Calculated properties

U₂N₃I₃ (space group Pm) by HSE06 hybrid DFT → net magnetic moment μ 0.04 μ_B/atom